Calculated properties

r2SCAN run on Sr-La-Ag compound Sr₂LaAg₂ (P4/mbm, No. 127) finished: formation enthalpy = -0.17 eV per atom
r²SCAN+rVV10 run on SnCl₄·8H₂O (C2/c, No. 15) finished: 1s orbital population per H atom (occupied states) = 0.4, barycentre of the filled part of the H 1s band referenced to the valence band edge Ev = -6.47 eV, 3p orbital population per Cl atom (occupied states) = 5.5, barycentre of the filled part of the Cl 3p band referenced to the valence band edge Ev = -0.93 eV
r2SCAN run on molybdenum nickel boride (MoNiB) (Pnma, No. 62) finished: absorption cross section per particle volume (C_abs/V) for a small sphere immersed in water, 400 to 700 nm = 10 μm²/μm³, absorption cross section per particle volume (C_abs/V) for a small sphere immersed in water, 700 to 1350 nm = 3.4 μm²/μm³
r2SCAN run on Pd3CuZn (Cmcm) finished: absorption cross section per particle volume (C_abs/V) for a small sphere immersed in water, 400 to 700 nm = 20 μm²/μm³, absorption cross section per particle volume (C_abs/V) for a small sphere immersed in water, 700 to 1350 nm = 5.0 μm²/μm³
r2SCAN run on Y-Au-Zn compound YAuZn₁₁ (C2/m, No. 12) finished: partial DOS of Y 4d states at EF per eV and Y atom = 0.82, partial DOS of Au 5d states at EF per eV and Au atom = 0.065, partial DOS of Zn 3d states at EF per eV and Zn atom = 0.007
r²SCAN+rVV10 run on C2H5Cl3O (Pca21) finished: G = 3.7 GPa, elastic modulus = 9.8 GPa, lateral contraction ratio ν = 0.31, theoretical density = 1.68 g/cc, hydrostatic bulk modulus = 8.8 GPa, elastic anisotropy (universal index) = 2.4
r2SCAN run on Hf-Ga-Bi compound Hf₅Ga₂Bi (I4/mcm, No. 140) finished: bulk resistivity times mean free path along the axis where the product is largest = 23.3 ×10⁻¹⁶ Ω m²
r2SCAN run on Mg-Ni-Cu compound Mg₄Ni₃Cu (P4/mmm, No. 123) finished: 3d orbital population per Ni atom (occupied states) = 9.1, EF-referenced center of mass of the occupied Ni 3d partial DOS = -1.68 eV, 3d orbital population per Cu atom (occupied states) = 9.9, EF-referenced center of mass of the occupied Cu 3d partial DOS = -3.31 eV
r2SCAN run on Mg-Zr-Au compound Mg₅ZrAu₄ (P4/mmm, No. 123) finished: bulk modulus B0 = 85 GPa
r2SCAN run on Au-Sn-Bi compound Au₃SnBi (P2₁/c, No. 14) finished: EFG Vzz (Sn) = -6.62 ×10²¹ V/m², EFG asymmetry parameter η at the Sn site = 0.36, EFG Vzz (Bi) = 10.1 ×10²¹ V/m², EFG asymmetry parameter η at the Bi site = 0.95, size of the Bi NMR quadrupolar coupling CQ = 103 MHz, highest zero-field quadrupole resonance frequency of the Bi nuclei = 15.8 MHz
r2SCAN run on Hf-Mn-Ga compound Hf₃Mn₂Ga (P4/mmm, No. 123) finished: interband ε2 at 0.5 eV = 28, interband ε2 at 0.75 eV = 26, interband ε2 at 1 eV = 14, interband ε2 at 1.25 eV = 13, interband ε2 at 1.5 eV = 17, interband ε2 at 2 eV = 26
r²SCAN+rVV10 run on thallium yttrium chloride (Tl₃YCl₆) (C2, No. 5) finished: average Bader charge of Tl = 0.75 e, average Bader charge of Y = 2.17 e, average Bader charge of Cl = -0.74 e